At the r2SCAN level, GdVB₄ (P6/mmm) shows a V/N of 9.8 A^3/atom.
At the HSE06 level, Na₄PdPtTe₄ (Pmc2₁) shows a calculated smallest direct band-gap energy Eg,dir of 1.56 eV.
According to r2SCAN+U, FeZrO2(O2) (Pc) has a magnetization M of 0.00 Bohr magnetons per atom.
At the r2SCAN level, Sr₅CoP₄ (Cmmm) shows a magnetization M of 0.00 Bohr magnetons per atom.